With r²SCAN, we obtain for an O atom (bonded to 1 In, 1 Ga and 2 Zn; 3.03 Å from the defect) at an O vacancy (charge 0; the missing O was bonded to 1 In and 3 Zn; nearest metals Zn at 1.6 Å, In at 1.7 Å, Zn at 1.8 Å, Zn at 2.8 Å and Zn at 3.3 Å) in a-InGaZnO<sub>4</sub> (remark: not checked against measurements; a learned potential made the glass; includes a lasting rearrangement of the glass; with the core hole its sign may differ) an O 1s binding energy shift in the initial-state approximation, relative to the O mean in the pristine film of 0.19 eV and an O 1s binding energy shift without final-state effects, relative to the same atom in the absence of the defect of 0.02 eV.